First-principles data

Calculations on a Ga atom (neighbours O at 1.83, 1.85 and 1.90 Å; H at 1.65 Å; nearest metal Ga at 3.09 Å; 1.65 Å from the defect) at an O vacancy holding one H (charge +1; as H on metal; the missing O was bonded to 1 Ga and 2 Zn; nearest metals Ga at 1.8 Å, Zn at 1.9 Å, Zn at 2.4 Å, Zn at 3.3 Å and Zn at 3.6 Å) in Ga-Zn-O in the amorphous phase (Ga:Zn at. ratio 1:5) with HSE06 ΔSCF on r2SCAN geometries (remark: not checked against measurements; a learned potential made the glass; without the cell's charged background, about 0.2 eV higher per unit of positive charge) yield a Ga 2p core-level shift (CLS) from the mean Ga binding energy in the pristine film of 0.46 eV.